Simulation summary

copper-containing Σ = 7 (321)[-111] symmetrical tilt boundary in body-centred cubic Mo, on Mo sites, solute coverage 1.08 atoms/nm²; LAK + Landauer transport (remark: the same calculation in r2SCAN missed its lab check on pure metals' clean boundaries; may not be converged); specific resistance added to the clean boundary's: 0.095 fΩ m²; specific resistance: 0.897 fΩ m²; mean electron reflection probability: 50.7 %; Landauer conductance per area: 0.5651 ×10¹⁵ S/m²